First-principles data

compound & symmetry & case & method & remark & result \\
\hline
cubic ordered Au$_2$Zn$_{0.5}$Cd$_{0.5}$O$_4$ & No. 216 & - & GGA-PBEsol & doubtful: the cells may be in different spin or electronic states, so their differences needn't come from the stated change & DOS within ~0.4 eV of E$_F$ 0.863 states/eV per atom \\
TaV2Rh3Ni6 & C2/m & +3% biaxial strain in the (100) plane & GGA-PBEsol & - & DOS within ~0.4 eV of E$_F$ 0.999 states/eV per atom; elastic strain energy 30.96 meV/atom; mean in-plane stress (negative in compression) 12.89 GPa \\
MnCr2GeS6 & R3 & R3 order with 38% unlike pairs & r2SCAN-L & - & DOS within ~0.4 eV of E$_F$ 0.345 states/eV per atom; DOS spin polarization near E$_F$ 41.12 %; maximum local spin moment 4.128 μ_B \\
tetragonal ordered Cs$_{0.5}$Rb$_{0.5}$AgBr$_3$ & No. 123 & P4/mmm-ordered, unlike-pair fraction 67% & GGA-PBEsol & - & DOS within ~0.4 eV of E$_F$ 0.260 states/eV per atom; energy relative to the ordered I$\bar{4}$m2 structure -0.531 meV/atom \\